First-principles data

Formula & Symmetry & Case & Method & Result & experimental value \\
\hline
LuTaN2 & P63/mmc & - & r²SCAN & theoretical energy band gap 0.00 eV & - \\
pyrochlore Er$_{2}$Ti$_{2}$O$_{7}$ & - & - & HSE06 & volumetric mass density 7.18 g/cm³; formation energy with respect to competing phases 5 meV atom⁻¹ & density = 7000 kg/m³ \\
SrMnGe$_{2}$O$_{6}$ & C2/c, monoclinic & - & HSE06 & heat of formation -2.13 eV per atom & - \\
La$_{2}$Pd$_{5}$Ge$_{2}$ & R$\bar{3}$m, rhombohedral & - & r²SCAN & volume 19.1 Å³/atom & - \\
Zr$_{4}$CuO$_{2}$ & Cmcm, orthorhombic & - & r2SCAN+rVV10 & net magnetic moment μ 0.00 μB per atom & - \\
SnGe$_{2}$Si & I$\bar{4}$2d, tetragonal & Al at the Ge position & the study of a defect (r2SCAN, against HSE06's band edges) & defect formation enthalpy at mid-gap E$_{F}$ under the growth conditions most favourable to the defect 0.24 eV & - \\
Co$_{4}$Ni$_{3}$ & P6$_{3}$/m, hexagonal & B interstitial & r²SCAN & interstitial boron binding energy -0.87 eV; partial atomic volume of a single added B atom 8.9 Å³; change in total magnetization of the cell upon insertion of one B atom -1.19 μB & - \\
CuAu8 & I4/mmm & (301) surface & r²SCAN & work function 5.20 eV & - \\